DFT results

[PET-OMat-S (machine-learned potential)] Mn2Na2AsSb (P4mm, no. 99) (remark: doubtful: it relaxed to a cell whose proportions differ from the given one's by over 8%): B0 = 38 GPa